Computed values

| compound | symmetry | functional | remark | ΔH_f [eV per atom] |
|---|---|---|---|---|
| B₂PbTe₄ | I422, #97 | RPA@r2SCAN | doubtful: it includes the strain energy of another functional's geometry | 0.0 |
| Cu₂Pd₅Sb | I4/mmm, #139 | OFR2 | doubtful: it includes the strain energy of another functional's geometry | -0.3 |
| N₃RuSr | Cmcm, #63 | HSE06 | doubtful: it includes the strain energy of another functional's geometry | -0.1 |
| S₄Se₂Sn₂Ti | C2/m, #12 | r2SCAN+D3(BJ) | - | -0.8 |
| PuRu₂ | P6₃/mmc, #194 | MACE-MPA-0 (machine-learned potential) | - | -0.2 |
| CoNi₅Si₃ | Amm2, #38 | MACE-MPA-0 (machine-learned potential) | - | -0.5 |
| CrSe (chromium(II) selenide) | P6₃/mmc, #194 | PBEsol | - | -0.2 |
| CaMn2As2 | P4/nmm | PBEsol | not the ground state | -0.4 |